According to band alignment (HSE06, as a correction to r²SCAN+rVV10), the (100) β-Ga$_2$O$_3$ surface (against: GaAs) has a ΔE$_c$ relative to GaAs (HSE06) of 0.02 eV, a HSE06 VBO for holes coming from GaAs of 2.78 eV and a barrier height min(Φ$_e$, Φ$_h$) from GaAs at the HSE06 level of 0.02 eV. At the band alignment (HSE06, as a correction to r²SCAN+rVV10) level, the (0001) Na$_2$SnCl$_6$ surface (space group R-3) (against: GaAs) shows a ΔE$_c$ relative to GaAs (HSE06) of -0.62 eV, a HSE06 VBO for holes coming from GaAs of 3.64 eV and a barrier height min(Φ$_e$, Φ$_h$) from GaAs at the HSE06 level of -0.62 eV.